{"formula": "Al1 Ru1", "sg": "Pm-3m", "case": "Ta at the Al position", "xc": "r²SCAN", "remark": "not checked against measurements", "ΔE_f relative to the most stable Ta site (Ru-rich limit set by E_f = 0 for a native defect) [eV]": 0.00, "ΔE_f relative to the most stable Ta site (Al-rich limit set by E_f = 0 for a native defect) [eV]": 0.00, "E_f − E_f,min for Ta sites at mid-range chemical potentials [eV]": 0.00}
{"formula": "Si2 Ti1", "sg": "Fddd", "case": "Ta at the Si position, a < b < c axis setting", "xc": "GGA-PBEsol", "remark": "not checked against measurements", "ΔE_f relative to the most stable Ta site (Ti-rich limit set by E_f = 0 for a native defect) [eV]": 0.52, "ΔE_f relative to the most stable Ta site (Si-rich limit set by E_f = 0 for a native defect) [eV]": 5.81, "E_f − E_f,min for Ta sites at mid-range chemical potentials [eV]": 3.17}
{"formula": "Al2 Cu1", "sg": "I4/mcm", "case": "Ta at the Cu position", "xc": "r²SCAN", "remark": "not checked against measurements", "ΔE_f relative to the most stable Ta site (Cu-rich limit set by E_f = 0 for a native defect) [eV]": 2.21, "ΔE_f relative to the most stable Ta site (Al-rich limit set by E_f = 0 for a native defect) [eV]": 0.87, "E_f − E_f,min for Ta sites at mid-range chemical potentials [eV]": 1.54}
{"formula": "Co1 Si2", "sg": "Fm-3m", "case": "Ta in an interstitial position", "xc": "r²SCAN", "remark": "not checked against measurements", "ΔE_f relative to the most stable Ta site (Co-rich limit set by E_f = 0 for a native defect) [eV]": 0.00, "ΔE_f relative to the most stable Ta site (Si-rich limit set by E_f = 0 for a native defect) [eV]": 0.00, "E_f − E_f,min for Ta sites at mid-range chemical potentials [eV]": 0.00}